Simulation summary

DFT-r2SCAN predicts that ScPdNiGa [F-43m, #216] has a C44 of 53.96 GPa, a Poisson's ratio (Voigt–Reuss–Hill average) of 0.382, a longitudinal wave speed cL in a polycrystal of 4.961 km s⁻¹, a polycrystalline transverse sound velocity of 2.170 km s⁻¹ and a Debye temperature from elastic constants of 297.2 K.